Computed values

When H2 adsorbed on a full inhibitor layer of diethyl sulfide (bound by Et2S → C2H5S* + C2H5*; 2.2 per nm²) on bare TiN(100) (1.78 nm² cell) is calculated with r2SCAN+rVV10, the change in the cell's dipole moment on adsorption (positive if its positive end points outward) is 0.04 e Å, the change in work function on adsorption is -0.05 eV, the zero-point correction to the adsorption energy is 0.13 eV and the harmonic entropy of adsorption (250 °C, 1 bar) is -113 J/(mol K).
When bis(cyclopentadienyl)ruthenium adsorbed on bare TiC(100) slab (1.21 nm² supercell) is calculated with r2SCAN+rVV10, the change in the cell's dipole moment on adsorption (positive if its positive end points outward) is 0.31 e Å, the change in work function on adsorption is -0.46 eV, the zero-point correction to the adsorption energy is 0.01 eV and the harmonic entropy of adsorption (250 °C, 1 bar) is -153 J/(mol K).
When H2O adsorbed on a full inhibitor layer of benzenethiol (bound by PhSH → C6H5S* + ½ H2; 2.0 per nm²) on clean tungsten (110) surface (1.48 nm² supercell) is calculated with r2SCAN+rVV10, the change in the cell's dipole moment on adsorption (positive if its positive end points outward) is -0.01 e Å, the change in work function on adsorption is 0.02 eV, the zero-point correction to the adsorption energy is 0.05 eV and the harmonic entropy of adsorption (250 °C, 1 bar) is -114 J/(mol K).
We ran r2SCAN+rVV10 on tricarbonyl(trimethylenemethane)ruthenium adsorbed on bare amorphous HfO2 (1.19 nm² cell) (remark: one patch of a glass that a learned potential made; the adsorbed molecule has a nearly broken bond) and found that its change in the cell's dipole moment on adsorption (positive if its positive end points outward) is 0.31 e Å, its zero-point correction to the adsorption energy is -0.02 eV and its harmonic entropy of adsorption (250 °C, 1 bar) is -203 J/(mol K).
When (1-ethyl-1,4-cyclohexadiene)(ethylbenzene)ruthenium adsorbed on α-cristobalite SiO2(101) with 4.9 Si-H per nm² (1.63 nm² cell) is calculated with r2SCAN+rVV10, the change in the cell's dipole moment on adsorption (positive if its positive end points outward) is -0.01 e Å, the zero-point correction to the adsorption energy is 0.01 eV and the harmonic entropy of adsorption (250 °C, 1 bar) is -188 J/(mol K).
We ran r2SCAN+rVV10 on H2 adsorbed on a full inhibitor layer of butanethiol (bound by BuSH → C4H9S* + H*; 5.1 per nm²) on bare C54-TiSi2(001) (1.57 nm² cell) (remark: the slab has a lower form) and found that its change in the cell's dipole moment on adsorption (positive if its positive end points outward) is 0.00 e Å, its change in work function on adsorption is -0.01 eV, its zero-point correction to the adsorption energy is 0.02 eV and its harmonic entropy of adsorption (250 °C, 1 bar) is -53 J/(mol K).
We ran r2SCAN+rVV10 on tetrakis(tert-butoxo)hafnium adsorbed on amorphous Al2O3 surface with 7.2 F atoms per nm² (2.22 nm² supercell) (remark: includes a rearrangement of the surface; one patch of a glass that a learned potential made; the slab has a lower form) and found that its change in the cell's dipole moment on adsorption (positive if its positive end points outward) is 1.59 e Å, its zero-point correction to the adsorption energy is 0.17 eV and its harmonic entropy of adsorption (250 °C, 1 bar) is -303 J/(mol K).
When H2 adsorbed on a full inhibitor layer of methanesulfonic acid (bound by MeSO3H → CH3SO3* + ½ H2; 5.9 per nm²) on clean molybdenum (110) surface (1.54 nm² supercell) is calculated with r2SCAN+rVV10, the change in the cell's dipole moment on adsorption (positive if its positive end points outward) is -0.02 e Å, the change in work function on adsorption is 0.02 eV, the zero-point correction to the adsorption energy is 0.17 eV and the harmonic entropy of adsorption (250 °C, 1 bar) is -123 J/(mol K).
We ran r2SCAN+rVV10 on (cyclopentadienyl)tris(dimethylamido)hafnium adsorbed on Cl-terminated Si(100)-(2×1), one Cl per surface dimer atom (1.18 nm² supercell) (remark: an electron probably moves on adsorption) and found that its change in the cell's dipole moment on adsorption (positive if its positive end points outward) is 0.13 e Å, its zero-point correction to the adsorption energy is 0.03 eV and its harmonic entropy of adsorption (250 °C, 1 bar) is -209 J/(mol K).
When tetrakis(ethylmethylamido)hafnium adsorbed on a-Si3N4 (F: 4.3 nm⁻², NH: 4.3 nm⁻²) (1.16 nm² supercell) is calculated with r2SCAN+rVV10 (remark: crowded by its periodic images; one patch of a glass that a learned potential made; the slab has a lower form), the change in the cell's dipole moment on adsorption (positive if its positive end points outward) is 0.51 e Å, the zero-point correction to the adsorption energy is 0.14 eV and the harmonic entropy of adsorption (250 °C, 1 bar) is -262 J/(mol K).
When Mo(CO)6 adsorbed on clean tantalum (110) surface (1.23 nm² supercell) is calculated with r2SCAN+rVV10 (remark: a bond of the adsorbed molecule is much longer than in the gas), the change in the cell's dipole moment on adsorption (positive if its positive end points outward) is -0.06 e Å, the change in work function on adsorption is 0.08 eV and the zero-point correction to the adsorption energy is -0.09 eV.
We ran r2SCAN+rVV10 on H2 adsorbed on amorphous MoO3 with 4.1 OH per nm² (a model of molybdenum's native oxide), carrying the product of Mo(MeCp)(CO)2(NO) → Mo(MeCp)(CO)(NO)* + CO (1.46 nm² supercell) (remark: one patch of a glass that a learned potential made; the precursor's own reaction is doubtful) and found that its change in the cell's dipole moment on adsorption (positive if its positive end points outward) is 0.03 e Å, its zero-point correction to the adsorption energy is 0.06 eV and its harmonic entropy of adsorption (250 °C, 1 bar) is -80 J/(mol K).